MoP (space group P63/mmc), -1% biaxial strain in the (0001) plane by r2SCAN => lowest optical phonon at the zone centre (negative if imaginary) 170.5 cm⁻¹
N2S3O2 (space group C2/c, No. 15) by HSE06+D3(BJ) => calculated band gap 2.2 eV
Be2CuScTe4 (space group I-42m, No. 121) by r2SCAN => mean electron effective mass 0.76 electron masses
Mg6S4SeTe (space group Cm, No. 8) by r2SCAN (remark: doubtful) => hole mass (harmonic mean over directions) 0.576 m_e